formula; symmetry; case; functional; remark; calculated energy gap [eV]; expt.
Sc3AlN4; No. 65; -0.5% biaxial strain parallel to (001); hybrid DFT (HSE06); -; 1.28; -
AgRhF4; Cmmm; -; PBEsol0; -; 3.44; -
IrCoGe4; No. 123; -; HSE12s; -; 0.00; -
KTlPdClBr3; No. 6; -; hybrid DFT (HSE06); -; 2.48; -
tetragonal strontium dicarbide; -; -; DFT-PBEsol; -; 1.42; -
Rb2AgAlCl6; No. 225; -; DFT-PBEsol; -; 2.04; -
Zn2GaNO2; No. 36; -; hybrid DFT (HSE06); -; 2.61; -
β-magnesium dichloride; -; -; HSE06+D3(BJ); -; 7.01; MgCl2 (R-3m): band gap = 9.2 eV
Fr2Mn2BrCl5; No. 38; -; hybrid DFT (HSE06); not the ground state; 4.26; -
V2FeW; P4/mmm; -; DFT (LDA); -; 0.00; -
Cs2SrCaBr6; No. 225; -; evGW0@r2SCAN; -; 7.09; -
TiCr5Ga2; No. 115; -; SCAN; -; 0.00; -
stannite copper manganese tin selenide; No. 121; +1% biaxial strain parallel to (001); DFT (LDA); -; 0.00; unstrained Cu2MnSnSe4 (kesterite, I-4): band gap = 0.88 eV (direct)
SrPtP2; No. 10; -; HISS; -; 0.00; -
KPt2Se3; No. 166; -; r2SCANh; -; 1.60; -
T′-lanthanum cuprate; No. 139; -2.25% biaxial strain parallel to (100); WC; -; 0.00; -
Tl2In3Cl2Br3; No. 8; -; DD-r2SCANH; -; 2.75; -
anti-Ruddlesden-Popper Ca4Sb2O; I4/mmm; on the lattice of Ca4Bi2O; TASK; -; 1.96; -
IrGe; No. 129; using the NiGe cell parameters; hybrid DFT (HSE06); -; 0.00; unstrained IrGe (phase not stated): band gap = 0 eV (a metal, no gap)
La2Co2O3S2; I4/mmm; -; rev-vdW-DF2+SOC; not the ground state; 0.00; -
magnesia (MgO); -; under uniaxial strain of -2% in the [001] direction; WC; -; 4.67; unstrained MgO (magnesia, Fm-3m): band gap = 7.8 eV
BaMgCu2; No. 166; using the BaMgAu2 cell parameters; hybrid DFT (HSE06); -; 0.00; -
Sn2PbSi; No. 156; using the Sn2GeSi cell parameters; hybrid DFT (HSE06); -; 0.00; -
2H-tin(IV) sulfide; No. 164; -; N12-SX; -; 2.38; band gap = 2.2 eV (n-type)
PdS2Cl2; No. 12; -; HISS; -; 0.35; -
Ta2WMoC4; No. 25; -; WC; -; 0.00; -
iron diboride (FeB2); No. 62; under 15 GPa pressure; DFT (LDA); -; 0.42; -
In2CS; No. 115; -; PBE0; -; 1.78; -
KRbAg2O4; No. 38; -; hybrid DFT (HSE06); -; 2.53; -
PoSe2; No. 12; -; r2SCAN+rVV10; -; 0.60; -
Na2SrPbCl6; R3; +2.25% shear strain between [11-20] and [1-100]; DFT-PBEsol; -; 4.30; -
CdAl4P4Te; No. 160; using the CdAl4P4Se cell parameters; HSE12; -; 0.98; -